DFT results

1. slab model of the tetragonal HfO$_2$ (101) surface (P42/nmc, free-standing, 5 cation layers), hkl in the 3.6 × 3.6 × 5.2 Å cell setting, 3 NH$_3$/45 Å² adsorbed on each face: one-shot HSE06 on r²SCAN+rVV10 orbitals and geometries (remark: not checked against measurements; it may have no barrier to the lower form; sensitive to the arrangement of H; only metastable; the k-mesh can miss a band edge) ionisation energy (mean of both faces) 5.16 eV, electron affinity (mean of both faces) 0.69 eV, calculated band gap (counting any surface states) 4.5 eV
2. slab model of the orthorhombic Pca21 ZrO$_2$ (101) surface (free-standing, 8 cation layers), 1 N on O sites at the positive face and as many added H⁺ at the negative face per 37 Å² cell, polar c axis: r²SCAN+rVV10 (remark: not checked against measurements; sensitive to the arrangement of H; the k-mesh can miss a band edge) ionisation energy (polarization's positive face) 5.87 eV, ionisation energy (polarization's negative face) 5.43 eV, electron affinity (polarization's positive face) 2.47 eV, electron affinity (polarization's negative face) 2.03 eV, calculated band gap (counting any surface states) 3.4 eV
3. a free-standing (010) film of 6 cation layers cut from polar orthorhombic (Pca21) Hf0.5Zr0.5O2, polar axis c, Hf and Zr in alternate planes, with 1 HF taken up on each face per 27 Å² cell: one-shot HSE06 on r²SCAN+rVV10 orbitals and geometries (remark: this method missed its lab check; sensitive to the arrangement of H; the k-mesh can miss a band edge) ionisation energy (from the bulk band edge, mean of both faces) 9.05 eV